Calculated properties

HgCd2Te3 in P3m1, Mg_Cd center (site 4 of 4), 1 out of 12 by HISS -> computed widest DOS gap near the Fermi level EF 1.148 eV, computed energy gap between occupied and unoccupied states 1.148 eV
Ga3InSe4 in Pmm2, I_Se center (site 2 of 4), 1 out of 16 by HSE06+D3(BJ) -> computed widest DOS gap near the Fermi level EF 1.122 eV, computed energy gap between occupied and unoccupied states 0.000 eV